Calculations on a suspended 0.62 nm diameter [100]-oriented nanowire of W (space group #229) (periodic cell containing 6 atoms) with PBEsol + non-self-consistent spin-orbit coupling on rescaled r²SCAN geometries yield a density of states at the Fermi level of 1.29 states/(eV atom).
Calculations on a free-standing 1.43 nm thick (0001) film of MoP (space group P-6m2) (9 atomic layers, both faces Mo-terminated) with PBEsol + non-self-consistent spin-orbit coupling on rescaled r²SCAN geometries yield a density of states at the Fermi level of 0.604 states/(eV atom).
With PBEsol + non-self-consistent spin-orbit coupling on rescaled r²SCAN geometries, we obtain for a free-standing 1.09 nm thick (110) film of Ir (space group Fm-3m) (8 atomic layers, with 9.5 Cl atoms/nm² adsorbed in an ordered layer on the top face) (remark: functionals differ widely on its moments) a DOS(EF) normalised by the number of atoms in the conductor of 1.25 states/(eV atom).
With RPBE on rescaled r²SCAN geometries, we obtain for a suspended 0.78 nm diameter [110]-oriented nanowire of Al-Sc compound Al₃Sc (space group #221) (16 atoms per unit cell, composition Al₁₂Sc₄) (remark: functionals differ widely on its moments; its moments gain little, and may vanish with more k-points) a density of states at the Fermi level of 1.04 states/(eV atom).
With GGA-PBEsol, we obtain for random vacancies on the Al sublattice of Al-Nb compound Al₃Nb (space group #139) (D0₂₂ structure, 6.2 defects per 100 lattice sites, i.e. 8% of the Al sublattice) a density of states at the Fermi level of 0.49 states/(eV atom).
With PBEsol on rescaled r²SCAN geometries, we obtain for a free-standing 1.77 nm thick (001) film of NbAs (space group I41md) (12 atomic layers, unlike faces with the top one Nb-terminated, with 8.3 N atoms/nm² adsorbed in an ordered layer on the top face) a DOS(EF) normalised by the number of atoms in the conductor of 0.372 states/(eV atom).
With LDA on PBEsol geometries, we obtain for Si randomly substituted for Co in CoSi (cobalt silicide) (space group #198) (12.0 defects per 100 lattice sites, i.e. 24% of the Co sublattice) (remark: the lattice partly rebuilt itself on relaxing; a cell changed shape, which a film might not allow; not fully relaxed) a density of states at the Fermi level of 0.41 states/(eV atom).
Calculations on an unsupported 1.21-nm-thick nanosheet with (110) faces, made of Ni-Al compound NiAl (space group #221) (6 atomic planes, ordered array of 8.6 Cl adatoms per nm² on the upper surface) with PBEsol on rescaled r²SCAN geometries yield a DOS(EF) normalised by the number of atoms in the conductor of 0.466 states/(eV atom).
With PBEsol on rescaled r²SCAN geometries, we obtain for an unsupported 0.64-nm-thick nanosheet with (001) faces, made of TiSi₂ (titanium silicide) (space group #70) (a < b < c, 3 atomic layers thick, ordered H adlayer on the top surface at 5.1 atoms/nm²) a DOS(EF) normalised by the number of atoms in the conductor of 0.568 states/(eV atom).
Calculations on an unsupported 0.7-nm-thick nanosheet with (101̄0) faces, made of Ru (space group #194) (6-layer slab, Ru-terminated on both sides with an as-cut outer interlayer spacing of 0.78 Å, ordered N adlayer on the top surface at 8.7 atoms/nm²) with r²SCAN (remark: magnetic here, unlike the bulk, perhaps spuriously; functionals differ widely on its moments) yield a DOS(EF) normalised by the number of atoms in the conductor of 0.997 states/(eV atom).
With RPBE on rescaled r²SCAN geometries, we obtain for an unsupported 1.11-nm-thick nanosheet with (100) faces, made of IrSi (iridium silicide) (space group #62) (12-atomic-layer slab, Si-terminated on both sides, unrelaxed spacing of 1.00 Å to the subsurface Ir layer) a density of states at the Fermi level of 0.546 states/(eV atom).
With r²SCAN, we obtain for an unsupported 0.72-nm-thick nanosheet with (010) faces, made of PtSi (platinum silicide) (space group #62) (number of atomic layers N = 4) a density of states at the Fermi level of 0.402 states/(eV atom).
Calculations on a free-standing 2.95 nm thick (110) film of RuAl (space group Pm-3m) (14 atomic layers, with 7.9 F atoms/nm² adsorbed in an ordered layer on the top face) with PBEsol on rescaled r²SCAN geometries (remark: functionals differ widely on its moments) yield a DOS(EF) normalised by the number of atoms in the conductor of 0.808 states/(eV atom).
With r²SCAN on PBEsol geometries, we obtain for Al randomly substituted for Ni in Ni-Al compound Ni₂Al₃ (space group #164) (6.0 defects per 100 lattice sites, i.e. 15% of the Ni sublattice) a density of states at the Fermi level of 0.22 states/(eV atom).
Calculations on a suspended 1.04 nm diameter [110]-oriented nanowire of Au (space group #225) (periodic cell containing 14 atoms) with RPBE on rescaled r²SCAN geometries yield a density of states at the Fermi level of 0.365 states/(eV atom).
With r²SCAN, we obtain for a free-standing 0.49 nm thick (110) film of ZrN (space group Fm-3m) (3 atomic layers) (remark: magnetic here, unlike the bulk, perhaps spuriously) a density of states at the Fermi level of 0.481 states/(eV atom).
Calculations on an unsupported 0.21-nm-thick nanosheet with (111) faces, made of Cu (space group #225) (1-atomic-layer slab) with r²SCAN yield a density of states at the Fermi level of 0.262 states/(eV atom).
With RPBE on rescaled r²SCAN geometries, we obtain for a free-standing 1.1 nm thick (111) film of Rh (space group Fm-3m) (5 atomic layers, with 8 N atoms/nm² adsorbed in an ordered layer on the top face) (remark: functionals differ widely on its moments) a DOS(EF) normalised by the number of atoms in the conductor of 1.61 states/(eV atom).
Calculations on random vacancies on the Si sublattice of V₃Si (vanadium silicide) (space group #223) (6.2 defects per 100 lattice sites, i.e. 25% of the Si sublattice) with LDA on PBEsol geometries (remark: many defects may have changed form on relaxing) yield a density of states at the Fermi level of 1.2 states/(eV atom).
Calculations on amorphous Ir20Al80 (melt-quenched) with LDA on PBEsol geometries (remark: a learned potential made the glass) yield a density of states at the Fermi level of 0.30 states/(eV atom).
With PBEsol + non-self-consistent spin-orbit coupling on rescaled r²SCAN geometries, we obtain for an unsupported 4.98-nm-thick nanosheet with (111) faces, made of Ag (space group #225) (number of atomic layers N = 21) a density of states at the Fermi level of 0.269 states/(eV atom).
With PBEsol + non-self-consistent spin-orbit coupling on rescaled r²SCAN geometries, we obtain for a suspended 0.98 nm diameter [110]-oriented nanowire of Ir-Al compound IrAl (space group #221) (24 atoms per unit cell, composition Al₁₂Ir₁₂) a density of states at the Fermi level of 0.551 states/(eV atom).
Calculations on O randomly substituted for C in TaC (tantalum carbide) (space group #225) (2.9 defects per 100 lattice sites, i.e. 6% of the C sublattice) with LDA on PBEsol geometries yield a density of states at the Fermi level of 0.31 states/(eV atom).
With r²SCAN on PBEsol geometries, we obtain for Si randomly substituted for Rh in RhSi (rhodium silicide) (space group #198) (6.2 defects per 100 lattice sites, i.e. 12% of the Rh sublattice) (remark: the lattice partly rebuilt itself on relaxing; a cell changed shape, which a film might not allow; not fully relaxed) a density of states at the Fermi level of 0.29 states/(eV atom).